Calculated properties

With HSE, we obtain for the V_O-V_O complex in HZO (HfZrO4) (Pc, #7) (polar orthorhombic phase, Hf and Zr in alternate (001) planes, charge +1, spin 1/2, on the O site with 1 Hf and 2 Zr at a mean 2.11 Å and the O site with 2 Hf and 2 Zr at a mean 2.19 Å, about C1 symmetry, nucleus: O with 2 Zr at 2.06 to 2.13 Å and 1 Hf at 2.15 Å, 2.13 Å from the atom with the most spin) an isotropic ¹⁷O hyperfine constant A_iso of -7.56 MHz, an axial component of the ¹⁷O hyperfine tensor, (A∥ − A_iso)/2 of -2.87 MHz, a quadrupolar coupling constant χ of oxygen-17 of 0.91 MHz, an EFG asymmetry parameter η of 0.77, a site spin magnetisation (Voronoi-cell integration) of 0.042 electrons and a s-orbital spin population in the atom's PAW sphere of 0.001 electrons.
Calculations on [TiF2(OH)3(H2O)]⁻(aq) (distorted octahedral singlet complex) with B3LYP-D4/C-PCM with no outer waters yield a r(O–H) for the most positive H of 0.970 Å, a vibrational ZPE of 170.8 kJ/mol and a coordination number of titanium of 6.
With HSE06 on r²SCAN geometries, we obtain for an O atom (bonded to 2 In and 1 Ga; 3.35 Å from the defect) at an O vacancy (charge 0; the missing O was bonded to 3 In; nearest metals In at 1.9 Å, In at 2.1 Å, In at 2.4 Å, Ga at 3.3 Å and Ga at 3.6 Å) in reduced-density amorphous InGaZnO4 (ρ = 4.75 g cm⁻³) (remark: such values missed their lab check; a learned potential made the glass) a ¹⁷O quadrupole coupling C_Q (eQV_zz/h) of 5.29 MHz.
With HSE06-D3(BJ)//r²SCAN+rVV10, we obtain for H2 adsorbed on a full inhibitor layer of HCOOH (bound by HCOOH + NH2* → CHO2* + NH3; 4.3 per nm²) on non-crystalline Si3N4 with 4.3 surface NH2 and 4.3 surface NH per square nanometer (cell footprint 1.16 nm²) (remark: r2SCAN+rVV10 missed its lab check on layers' densities and losses; one patch of a glass that a learned potential made; the slab has a lower form) an adsorption energy of the intact molecule, negative when bound of -0.12 eV.